Computed values

| compound | space group | method | formation enthalpy [eV per atom] |
|---|---|---|---|
| cubic Ag3CrS4 | P-43m | r2SCAN meta-GGA | -0.27 |
| orthorhombic TaNbTiC3 | Imm2 | DFT (PBEsol) | -0.79 |
| hexagonal KNaTe | P-62m | DFT (PBEsol) | -0.83 |
| hexagonal NiTaSi | P-62m | optB86b-vdW | -0.58 |
| Pb5SnTe6 | C2/m | N12 | -0.31 |
| rhombohedral GaAl2Sb3 | R3 | HSE06 hybrid DFT | -0.27 |
| tetragonal AlRh4Mg2Si | P4/mmm | MACE-MPA-0 (machine-learned potential) | -0.83 |
| HfTaPd10 | C2/m | vdW-DF-cx | -0.54 |